DFT results

An O atom (bonded to 1 Ga and 2 Zn; 2.84 Å from the defect) at an O vacancy holding one H (charge -1; as H on metal; the missing O was bonded to 2 Ga and 1 Zn; nearest metals Ga at 2.0 Å, Ga at 2.2 Å, In at 2.6 Å, Zn at 2.6 Å and Ga at 3.3 Å) in InGaZnO4 in a low-density amorphous state at 5.24 g/cm³ was studied in DFT (r2SCAN) (remark: not checked against measurements; a learned potential made the glass; it may ionize in a larger cell; metals trap two of the electrons, and in HSE06 such forms are almost never as stable as charge +1; without the cell's charged background, about 0.2 eV higher per unit of positive charge; with the core hole its sign may differ), where its initial-state O 1s core-level binding energy shift relative to the O average in the defect-free film equals -0.17 eV and its initial-state ΔBE(O 1s) vs. the same atom without the defect equals -0.08 eV.